Simulation summary

We ran DFT (PBEsol) on Sb4Te4Se3S (space group P1) and found that its bulk modulus B is 22 GPa.
We ran optB88-vdW on the (110) surface plane of Sc$_{4}$Ru$_{3}$Si (space group P4/mmm, #123) (film 6.9 angstroms in thickness) and found that its electron work function is 4.48 eV.